Crystal  Space group  Theory  Remark  Hole conductivity effective mass (directional harmonic mean) [m_0]
germanium(IV) oxide  C2/c  DFT-PBE  doubtful  6.668